Ga4PAsSb2 in P3m1, on the lattice of In4PAsSb2 by DFT-PBEsol (remark: doubtful) -> elastic modulus C$_{44}$ 22.89 GPa, Hill-averaged Poisson ratio 0.053, longitudinal acoustic velocity (polycrystalline average) 3.383 km s⁻¹, polycrystalline transverse sound velocity 2.325 km s⁻¹, Debye temperature from elastic constants 240.8 K